A neutral Ge vacancy (site 11 of 15) in Ge15C (P1) (32-atom cell, C-rich) was studied in DFT (PBEsol) (remark: doubtful: a label or description may not fit the structure that was computed), where its E$_f$ equals 1.94 eV.